Crystal; Symmetry; System; Theory; Remark; Result
ScAl7N8; Cm; Cr on Sc's site; r2SCAN with HSE06 band edges; -; "N_unpaired (q = +3) 0.00; N_unpaired (q = +2) 1; N_unpaired (q = +1) 2; N_unpaired (q = 0) 3; N_unpaired (q = -1) 4; N_unpaired (q = -2) 5"
monoclinic Ti₅O₂(100) slab; C2/c; Ti termination above O, Ti, Ti and Ti; r2SCAN; -; vacuum work function 3.15 eV
tetragonal CuNiScSi₂(101) slab; I4̄m2; half a plane of Sc termination above Ni and, on the other side, half a plane of Sc termination above Cu; r2SCAN; -; "mean surface excess energy per unit area 1.88 J m⁻²; mean direction-averaged surface stress (tensile positive) 0.6 N/m"
T-yttrium tantalate; I4₁/a; substitutional Ho impurity at the Y site (Ho_Y), in the growth that favours it most; r2SCAN with HSE06 band edges; further charges may be stable; defect formation energy E^f for a mid-gap Fermi level 0.21 eV
orthorhombic IrGd₂O₆(001) slab; P2₁2₁2₁; O termination above O, O and Ir; r2SCAN; -; outward relaxation of surface O atoms relative to the slab center 0.40 Å
orthorhombic Ga₄BaO₇; Pmn2₁; substitutional K impurity at the Ba site (K_Ba), in the growth that favours it most; r2SCAN with HSE06 band edges; further charges may be stable; "defect formation energy at the valence band maximum (q = 0) 1.81 eV; defect formation energy at the valence band maximum (q = -1) 3.20 eV"
CdIn2S4; Fd-3m; (310) surface, ending in half a plane of InS2 over S, from the bulk band edges; r2SCAN; -; IP 6.64 eV
tetragonal SnCr₃N(110) slab; P4̄m2; half a plane of Cr termination above CrSnN; r2SCAN; -; vacuum work function 4.06 eV
GdSnO; P4/nmm; -; r2SCAN; -; N(EF) with SOC 0.20 per eV per atom
monoclinic ZrCaNa₂Si₂O₇F₂; P2₁/c; substitutional Mg impurity at the Na site (Mg_Na), site 4e at 0.11 0.07 0.12, in the growth that favours it most; r2SCAN with HSE06 band edges; -; "defect formation energy at the valence band maximum (q = +1) -4.16 eV; defect formation energy at the valence band maximum (q = 0) 1.75 eV; defect formation energy at the valence band maximum (q = -1) 9.44 eV"
diamond cubic silicon; -; complex formed by a Te substitutional and Cl in an interstitial position (Te_Si–Clᵢ); r2SCAN; -; Eb for (Te_Si-Clᵢ)⁺¹ from Te_Si⁰ + Clᵢ⁺¹ (energy cost of separating the pair) 0.92 eV
orthorhombic AuGd(001) slab; Cmcm; AuGd termination above AuGd; r2SCAN; -; local moment on the gadolinium atoms nearest the surface 7.22 Bohr magnetons
ZnO; -; Ga migration by the vacancy mechanism, wurtzite, on Zn's site, paired with a vacancy of Zn, charge -1; RPA+ on r2SCAN's orbitals; this method missed its lab check; (0 0 1) in-plane migration barrier 1.53 eV
orthorhombic Nb₂Ba₂TeO₁₀; Pbca; Baᵢ diffusion, ion charge: 2, path: the easiest that leads in all three directions; r2SCAN on a learned potential's paths; -; migration barrier Em for 3D percolation 4.12 eV
orthorhombic TlBF₄ (thallium(I) tetrafluoroborate); Pnma; (100) face, F (out of BF₃) termination above BF₂ (out of BF₃), TlF, TlF, BF₃, BF₃ and TlF; r2SCAN; -; "energy of filled surface states above the top of the valence band 0.33 eV; energy of the lowest unoccupied surface state below the CBM 0.16 eV; average surface stress (fxx + fyy)/2 (positive in tension) 0.0 N/m"
orthorhombic MgSiN2; Pna21; self-trapped electron; r2SCAN; no self-trapped carrier was found; trapping energy E_trap 0.00 eV
monoclinic FeSrF₅(001) slab; P2₁/c; F termination above F and F; r2SCAN+U; -; local moment on the iron atoms nearest the surface 3.91 Bohr magnetons
rhombohedral Sn₂Ni₂TiSc(101̄1) slab; R3m; half a plane of Ni termination above Sc and, on the other side, half a plane of Ni termination above Sn; r2SCAN; -; "mean surface excess energy per unit area 1.80 J m⁻²; mean direction-averaged surface stress (tensile positive) 0.8 N/m"
orthorhombic Sc₂Te₃ (scandium(III) telluride); Fddd; (010) face, Sc₂Te₃ termination above Sc₂Te₃; r2SCAN+rVV10; -; computed surface band gap 0.24 eV
α-Al2O3; R-3c; La on Al's site; r2SCAN with HSE06 band edges; -; "(0/+1) defect level above the top of the valence band 1.50 eV; (0/+1) defect level below the bottom of the conduction band 6.59 eV"
beta-Cu₄BaS₃; -; substitutional Mg impurity at the Cu site (Mg_Cu), site 8f at 0 0.5 0.13; HSE06; The perfect crystal gains by a distortion that a defect or a carrier set off in another calculation, so it is probably unstable at 0 K, and these numbers are for the undistorted form; "(0/+1) defect level above the top of the valence band 0.87 eV; (0/+1) defect level below the bottom of the conduction band 0.01 eV"
tetragonal Ta₂Ge(110) slab; I4/mcm; half a plane of Ge termination above Ta; r2SCAN; -; average surface stress (fxx + fyy)/2 (positive in tension) 4.6 N/m
chopinite Mg3(PO4)2; P21/c; neutral O vacancy, site 4e at 0.44 0.69 0.82, O-rich; r2SCAN; -; E_form 5.15 eV
Cs2SO4; Pnma; K on Cs's site, site 4c at 0.01 0.25 0.2, in the growth that favours it most; r2SCAN with HSE06 band edges; -; "defect formation energy at the valence band maximum (q = 0) 0.21 eV; defect formation energy at the valence band maximum (q = -1) 7.82 eV"
tetragonal Ti₅Te₄; I4/m; -; r2SCAN; -; distance between the nearest titanium and tellurium atoms 2.83 Å
trigonal ordered AgGa₀.₅Al₀.₅O₂; P3̄m1; O vacancy (V_O), site 2d at 1/3 2/3 0.08; r2SCAN with HSE06 band edges; further charges may be stable; "N_unpaired (q = +2) 0.00; N_unpaired (q = +1) 1; N_unpaired (q = 0) 0.00"
rhombohedral Cd₂HgO₃; R3̄m; substitutional F impurity at the O site (F_O), site 3b at 0 0 0.5, in equilibrium with the phases into which the crystal would decompose; r2SCAN with HSE06 band edges; further charges may be stable; defect formation energy E^f for a mid-gap Fermi level -0.60 eV
orthorhombic CoCrO₄ (cobalt(II) chromate); Cmcm; (112) face, O termination above O, O and CrO, from the bulk band edges; r2SCAN+U; -; IP 7.60 eV
SrIn2S4; Fddd; Sr vacancy, site 8b at 0.12 0.12 0.62, in the growth that favours it most; r2SCAN+rVV10 with HSE06 band edges; further charges may be stable; "defect formation energy at the valence band maximum (q = +2) 1.04 eV; defect formation energy at the valence band maximum (q = +1) 2.30 eV; defect formation energy at the valence band maximum (q = 0) 2.52 eV; defect formation energy at the valence band maximum (q = -2) 4.84 eV"
trigonal SrRa₂Se₃; P3̄m1; substitutional La impurity at the Sr site (La_Sr), in the growth that favours it most; r2SCAN+rVV10 with HSE06 band edges; -; defect formation energy E^f for a mid-gap Fermi level -0.99 eV
monoclinic NiRe₂O₈ (nickel perrhenate); C2/m; (111̄) face, O termination above O and O, from the bulk band edges; r2SCAN+U+rVV10; -; electron affinity 4.74 eV
orthorhombic SnAg₃; -; isolated Ti impurity; r2SCAN; "it replaces Ag; with a chemical potential of 0.0 eV for the replaced atom"; enthalpy of solution from the pure element 0.07 eV